Simulation summary

Ag4ClI3 (space group P3m1) was studied in LDA (remark: doubtful: it includes the strain energy of another functional's geometry), where its heat of formation equals -0.40 eV atom⁻¹.
Ga2Ru3Sb2 (space group C2/m) was studied in PBE, where its heat of formation equals -0.09 eV atom⁻¹.
Within LAK, AlRuLa2O6 (space group P4/mmm) (remark: doubtful: it includes the strain energy of another functional's geometry) is found to have a heat of formation of -2.97 eV atom⁻¹.
GaInSb2 (space group P3m1) was studied in LDA, where its heat of formation equals -0.10 eV atom⁻¹.
Within SevenNet-l3i5 (machine-learned potential), NiCuIrRu (space group P4mm) is found to have a heat of formation of 0.09 eV atom⁻¹.
Within PET-OMat-S (machine-learned potential), AlGaNP (space group R3m) is found to have a heat of formation of -0.41 eV atom⁻¹.
K2SbNbO6 (space group Pm) was studied in r2SCAN, where its heat of formation equals -2.30 eV atom⁻¹.
NbBiCa2O6 (space group I4/m) was studied in PBE, where its heat of formation equals -2.40 eV atom⁻¹.
Within PBE+U, EuAuIn4 (space group Cmcm) is found to have a heat of formation of -0.39 eV atom⁻¹.
NbHf3C4 (space group R-3m) was studied in PW91 (remark: doubtful: it includes the strain energy of another functional's geometry), where its heat of formation equals -0.93 eV atom⁻¹.
Within revTPSS, NiCoSi4 (space group P4/mmm) (remark: doubtful: it includes the strain energy of another functional's geometry) is found to have a heat of formation of -0.53 eV atom⁻¹.
Within PBEsol, Ge2BiSbTe5 (space group P1) (P1 ordered phase, 67% dissimilar pairs) is found to have a heat of formation of -0.09 eV atom⁻¹.
Within PET-OMat-S (machine-learned potential), Ir4ScSm (space group F-43m) is found to have a heat of formation of -0.73 eV atom⁻¹.
When YN (Fm-3m) is measured, the formation enthalpy is -71.5 kcal/mol (fcc, 298 K). rock salt YN (space group Fm-3m) was studied in SevenNet-l3i5 (machine-learned potential), where its heat of formation equals -1.72 eV atom⁻¹.
SnNiAg2 (space group Fm-3m) was studied in MACE-MPA-0 (machine-learned potential), where its heat of formation equals 0.16 eV atom⁻¹.
SnBi2NiO6 (space group R3) was studied in PBE (remark: doubtful: it includes the strain energy of another functional's geometry), where its heat of formation equals -1.21 eV atom⁻¹.